Calculated properties

surface reaction RuO(C₆H₆)_ads → RuO_ads + C₆H₆_ads over Ru(101̄5); harmonic transition-state theory on r²SCAN+rVV10//rev-vdW-DF2 (remark: the same calculation in rev-vdW-DF2 missed its lab check on barriers); log10 of the reverse reaction rate per site in s⁻¹ at unit coverages and 300 °C: 6.7